{"compound": "interstitial N in a stack of monoclinic HfO2(010) between Mo(110) electrodes with 5.6 more O per nm²", "system": "10.3 Å from the electrode's outer plane at interface 2, in the monoclinic HfO2, 9.4×10¹³ per cm²", "method": "r²SCAN", "remark": "one site in one model; only one void was searched; not checked against measurements", "formation energy at the metal gate Fermi level, chemical potential from N2 molecules [eV]": 3.30}
{"compound": "Al-for-Si substitution in amorphous HfO2 and amorphous SiO2 sandwiched between TiN(001) electrodes with 1.7 extra O per nm²", "system": "2.9 Å from the electrode's outer plane at interface 2 (with the amorphous SiO2), at a site bonded to 4 O, 8.6×10¹³ per cm²", "method": "HSE06", "remark": "one site in one model; a hybrid's energy for a metal is a doubtful reference; not checked against measurements", "formation energy at the electrode's Fermi level (against fcc Al and Si) [eV]": -0.63}
{"compound": "F substituting for O in amorphous HfO2 sandwiched between Ru(0001) electrodes", "system": "3-fold Hf-coordinated site in a-HfO2, 4.0 Å from the electrode's outermost plane at interface 1, 10.5×10¹³ cm⁻²", "method": "HSE06", "remark": "one site in one model; the defect moves or rebonds away from this site; run without spin; not checked against measurements", "defect formation energy at the electrode Fermi level, referenced to F2 and O2 molecules [eV]": -0.57}
{"compound": "Si in place of Hf in a stack of (001) monoclinic HfO2 between (111) TiN electrodes", "system": "2.4 Å from the electrode's outer plane at interface 1, at a site bonded to 6 O, 6.3×10¹³ per cm²", "method": "PBEsol", "remark": "one site in one model; the defect moves or rebonds away from this site; not checked against measurements", "defect formation energy (DFE) at the electrode E_F for Si and Hf(hcp) reservoirs [eV]": 2.95}
{"compound": "Al on Ta's site in a stack of amorphous SiO2 between TaN(001) electrodes with 4.0 more O per nm²", "system": "2.1 Å from the electrode's outer plane at interface 1, at a site bonded to 5 N + 1 O, 8.0×10¹³ per cm²", "method": "PBEsol", "remark": "one site in one model; the defect moves or rebonds away from this site; includes another atom's leaving its site; not checked against measurements", "formation energy at the electrode's Fermi level (against fcc Al and bcc Ta) [eV]": -0.55}